Computed values

Al$_{7}$Cr (Fm$\bar{3}$m) / PBEsol+DMFT / largest screened d-shell local moment in the paramagnetic phase 2.953 Bohr magnetons / largest instantaneous d-shell magnetic moment 3.331 Bohr magnetons
CrNbSi(10$\bar{1}$0) surface (P$\bar{6}$2m), 11.4 Å film / PBEsol+DMFT / largest screened d-shell local moment in the paramagnetic phase 1.970 Bohr magnetons / largest instantaneous d-shell magnetic moment 2.748 Bohr magnetons
Sc2Co3Al, (10-10) film, about 9 Å thick (on the ordered crystal's own axes) / PBEsol+DMFT / largest screened d-shell local moment in the paramagnetic phase 0.635 Bohr magnetons / largest instantaneous d-shell magnetic moment 1.468 Bohr magnetons / ratio of the quasiparticle effective mass to the band mass 1.517
Co$_{3}$Ir$_{2}$Ru$_{2}$ (Cm) / PBEsol+DMFT / largest screened d-shell local moment in the paramagnetic phase 0.735 Bohr magnetons / largest instantaneous d-shell magnetic moment 1.616 Bohr magnetons / ratio of the quasiparticle effective mass to the band mass 1.798
TiHf2C2N (P3m1) / PBEsol+DMFT / largest screened d-shell local moment in the paramagnetic phase 0.054 Bohr magnetons / largest instantaneous d-shell magnetic moment 1.470 Bohr magnetons
V$_{2}$OH$_{2}$F$_{2}$ (C2/c) / PBEsol+DMFT / largest screened d-shell local moment in the paramagnetic phase 1.979 Bohr magnetons / largest instantaneous d-shell magnetic moment 2.295 Bohr magnetons
cubic perovskite MoBaO$_{3}$ / PBEsol+DMFT / largest screened d-shell local moment in the paramagnetic phase 0.481 Bohr magnetons / largest instantaneous d-shell magnetic moment 1.789 Bohr magnetons
MgTiCuIn, (110) film, about 11 Å thick / PBEsol+DMFT / largest screened d-shell local moment in the paramagnetic phase 0.621 Bohr magnetons / largest instantaneous d-shell magnetic moment 1.799 Bohr magnetons / ratio of the quasiparticle effective mass to the band mass 1.417
vanadium(IV) sulfide (VS$_{2}$) (Cmcm) / PBEsol+DMFT / largest screened d-shell local moment in the paramagnetic phase 0.472 Bohr magnetons / largest instantaneous d-shell magnetic moment 1.806 Bohr magnetons / ratio of the quasiparticle effective mass to the band mass 1.473
Ta3W4Mo (P4/mmm) / PBEsol+DMFT / largest screened d-shell local moment in the paramagnetic phase 0.028 Bohr magnetons / largest instantaneous d-shell magnetic moment 1.718 Bohr magnetons
HfZrAg2, (110) film, about 7 Å thick, with Nb for the outermost Zr / PBEsol+DMFT / largest screened d-shell local moment in the paramagnetic phase 0.518 Bohr magnetons / largest instantaneous d-shell magnetic moment 1.863 Bohr magnetons / ratio of the quasiparticle effective mass to the band mass 1.212
VNb$_{3}$Se$_{8}$ (Imm2) / PBEsol+DMFT / largest screened d-shell local moment in the paramagnetic phase 1.030 Bohr magnetons / largest instantaneous d-shell magnetic moment 2.030 Bohr magnetons / ratio of the quasiparticle effective mass to the band mass 1.575
HfMnMgSe$_{4}$ (Imma), neutral $\mathrm{Hf_{Mn}}$, 28-atom cell / PBEsol+DMFT / largest screened d-shell local moment in the paramagnetic phase 4.437 Bohr magnetons / largest instantaneous d-shell magnetic moment 4.484 Bohr magnetons
NbVO$_{4}$ (C2/c) / PBEsol+DMFT / largest screened d-shell local moment in the paramagnetic phase 1.937 Bohr magnetons / largest instantaneous d-shell magnetic moment 2.148 Bohr magnetons
SrNiO3 (Pm-3m), Mg substituting for Ni, 1 in 8 / PBEsol+DMFT / largest screened d-shell local moment in the paramagnetic phase 0.169 Bohr magnetons / largest instantaneous d-shell magnetic moment 1.247 Bohr magnetons
Mo$_{3}$Ta$_{3}$Hf$_{2}$C$_{8}$ (P1), neutral $\mathrm{V_{Mo}}$ (site 1 of 3), 32-atom cell / PBEsol+DMFT / largest screened d-shell local moment in the paramagnetic phase 0.108 Bohr magnetons / largest instantaneous d-shell magnetic moment 1.730 Bohr magnetons
CuNi$_{3}$(110) surface (P4/mmm), 5.2 Å film / PBEsol+DMFT / largest screened d-shell local moment in the paramagnetic phase 0.700 Bohr magnetons / largest instantaneous d-shell magnetic moment 1.039 Bohr magnetons / ratio of the quasiparticle effective mass to the band mass 5.075
YCuMnGe2 (I-4m2), neutral Cu vacancy, 25-atom cell / PBEsol+DMFT / largest screened d-shell local moment in the paramagnetic phase 3.215 Bohr magnetons / largest instantaneous d-shell magnetic moment 3.423 Bohr magnetons
Fe$_{8}$Sc$_{3}$Mg (R3m), neutral $\mathrm{V_{Fe}}$ (site 2 of 4), 36-atom cell / PBEsol+DMFT / largest screened d-shell local moment in the paramagnetic phase 0.999 Bohr magnetons / largest instantaneous d-shell magnetic moment 2.008 Bohr magnetons
Co$_{2}$Fe$_{8}$Si (C2/m) / PBEsol+DMFT / largest screened d-shell local moment in the paramagnetic phase 2.177 Bohr magnetons / largest instantaneous d-shell magnetic moment 2.539 Bohr magnetons
manganese aluminium boride MAB phase, $\mathrm{Sn_{Al}}$, 1 in 5 / PBEsol+DMFT / largest screened d-shell local moment in the paramagnetic phase 0.525 Bohr magnetons / largest instantaneous d-shell magnetic moment 1.897 Bohr magnetons
Al$_{6}$NiCoTa$_{4}$ (P2/m) / PBEsol+DMFT / largest screened d-shell local moment in the paramagnetic phase 0.274 Bohr magnetons / largest instantaneous d-shell magnetic moment 1.410 Bohr magnetons / ratio of the quasiparticle effective mass to the band mass 1.150
PdIrTa$_{10}$ (P$\bar{1}$) / PBEsol+DMFT / largest screened d-shell local moment in the paramagnetic phase 0.031 Bohr magnetons / largest instantaneous d-shell magnetic moment 0.870 Bohr magnetons / ratio of the quasiparticle effective mass to the band mass 1.003
NiCu$_{4}$Si$_{2}$S$_{7}$ (P1), $\mathrm{Zn_{Cu}}$ (site 2 of 2), 1 in 8 / PBEsol+DMFT / largest screened d-shell local moment in the paramagnetic phase 0.797 Bohr magnetons / largest instantaneous d-shell magnetic moment 1.050 Bohr magnetons
GaRuSr$_{2}$ (R3m) / PBEsol+DMFT / largest screened d-shell local moment in the paramagnetic phase 0.108 Bohr magnetons / largest instantaneous d-shell magnetic moment 1.379 Bohr magnetons / ratio of the quasiparticle effective mass to the band mass 1.092
NiHf$_{3}$C (Cmcm) / PBEsol+DMFT / largest screened d-shell local moment in the paramagnetic phase 0.060 Bohr magnetons / largest instantaneous d-shell magnetic moment 1.057 Bohr magnetons / ratio of the quasiparticle effective mass to the band mass 1.063
ilmenite nickel titanium oxide, $\mathrm{Ir_{Ti}}$, 1 in 8 / PBEsol+DMFT (remark: not the ground state) / largest screened d-shell local moment in the paramagnetic phase 1.844 Bohr magnetons / largest instantaneous d-shell magnetic moment 1.891 Bohr magnetons
CdCo$_{3}$N (Pm$\bar{3}$m), $\mathrm{O_{N}}$, 12.5% O / PBEsol+DMFT / largest screened d-shell local moment in the paramagnetic phase 0.832 Bohr magnetons / largest instantaneous d-shell magnetic moment 1.545 Bohr magnetons
AlTi$_{4}$C$_{2}$O (Amm2) / PBEsol+DMFT / largest screened d-shell local moment in the paramagnetic phase 0.085 Bohr magnetons / largest instantaneous d-shell magnetic moment 1.549 Bohr magnetons / ratio of the quasiparticle effective mass to the band mass 1.144
CuMn$_{2}$As$_{2}$O$_{8}$ (P$\bar{1}$) / PBEsol+DMFT / largest screened d-shell local moment in the paramagnetic phase 4.849 Bohr magnetons / largest instantaneous d-shell magnetic moment 4.864 Bohr magnetons
Ru2Co7Cu7 (P3m1), Ir substituting for Co (site 5 of 7), 14.3% Ir / PBEsol+DMFT / largest screened d-shell local moment in the paramagnetic phase 1.097 Bohr magnetons / largest instantaneous d-shell magnetic moment 1.697 Bohr magnetons
Ni$_{3}$Pt$_{2}$Co$_{2}$ (C2/m) / PBEsol+DMFT / largest screened d-shell local moment in the paramagnetic phase 1.179 Bohr magnetons / largest instantaneous d-shell magnetic moment 1.750 Bohr magnetons / ratio of the quasiparticle effective mass to the band mass 2.390